Simulation summary

Calculations on the reaction Ni* + 2 HCl(g) + N2H4(g) → NiCl2(N2H4)(g) + H2(g) at the added Ni atom (originally bonded to 3 Ni) on Ni(111) with one atom added on the surface (1.30 nm² cell) with RPBE//r2SCAN+rVV10 (remark: not checked against measurements) yield an overall reaction energy per removed atom of -0.95 eV.

With RPBE//r2SCAN+rVV10, we obtain for the etch reaction ScF3(s) + 2 iPrOH(g) → ScF(OiPr)2(g) + 2 HF(g) of bulk ScF3 [Pm-3m] (remark: only r2SCAN+rVV10 has a lab check's verdict) an overall reaction energy per removed atom of 3.61 eV.

Calculations on the etch reaction CoF2(s) + 2 HCl(g) → CoCl2(g) + 2 HF(g) of CoF₂(s) [P42/mnm] with HSE06-D3(BJ)//r2SCAN+rVV10 (remark: only r2SCAN+rVV10 has a lab check's verdict) yield an overall reaction energy per removed atom of 1.94 eV.

With HSE06-D3(BJ)//r2SCAN+rVV10, we obtain for the reaction Hf* + 4 F* + 4 SiCl4(g) → Hf vacancy + HfCl4(g) + 4 SiFCl3(g) at a top Hf atom (originally bonded to 6 F; already out on the surface, 6.3 Å from its lattice site) on fluorinated (-111) surface of monoclinic HfO₂ with 18.3 F atoms per nm² (in a rebuilt form of the surface, 1.31 nm² cell) (remark: r2SCAN+rVV10 missed its lab check on which materials etch; the surface has many rebuilt forms, and lower ones may exist; the surface is metastable, as it has a lower form) an overall reaction energy per removed atom of 1.22 eV.